diffusion of the N vacancy along the Σ13 (510)[001] symmetric tilt grain boundary in rock-salt TiN by DFT-PBEsol (remark: not checked against measurements) → segregation energy relative to the same defect in bulk TiN (negative = favourable) -0.06 eV